Calculated properties

r2SCAN gives Sr3Pt2Ge4 (C2/m) an imaginary part of the dielectric constant due to interband transitions at 0.5 eV of 41, an imaginary part of the dielectric constant due to interband transitions at 0.75 eV of 27, an imaginary part of the dielectric constant due to interband transitions at 1 eV of 12, an imaginary part of the dielectric constant due to interband transitions at 1.25 eV of 10, an imaginary part of the dielectric constant due to interband transitions at 1.5 eV of 10 and an imaginary part of the dielectric constant due to interband transitions at 2 eV of 13.
r2SCAN predicts that cubic Ba2NbO6Ru (#225) has an imaginary part of the dielectric constant due to interband transitions at 0.5 eV of 0.47, an imaginary part of the dielectric constant due to interband transitions at 0.75 eV of 0.11, an imaginary part of the dielectric constant due to interband transitions at 1 eV of 0.04, an imaginary part of the dielectric constant due to interband transitions at 1.25 eV of 0.01, an imaginary part of the dielectric constant due to interband transitions at 1.5 eV of 0.00 and an imaginary part of the dielectric constant due to interband transitions at 2 eV of 4.1.
r2SCAN gives hexagonal Al3Au2Hf3Rh (#189) an imaginary part of the dielectric constant due to interband transitions at 0.5 eV of 34, an imaginary part of the dielectric constant due to interband transitions at 0.75 eV of 32, an imaginary part of the dielectric constant due to interband transitions at 1 eV of 30, an imaginary part of the dielectric constant due to interband transitions at 1.25 eV of 27, an imaginary part of the dielectric constant due to interband transitions at 1.5 eV of 30 and an imaginary part of the dielectric constant due to interband transitions at 2 eV of 18.
r2SCAN predicts that tetragonal Ba2InMg4Si3 (#115) has an imaginary part of the dielectric constant due to interband transitions at 0.5 eV of 12, an imaginary part of the dielectric constant due to interband transitions at 0.75 eV of 9.0, an imaginary part of the dielectric constant due to interband transitions at 1 eV of 11, an imaginary part of the dielectric constant due to interband transitions at 1.25 eV of 12, an imaginary part of the dielectric constant due to interband transitions at 1.5 eV of 10 and an imaginary part of the dielectric constant due to interband transitions at 2 eV of 12.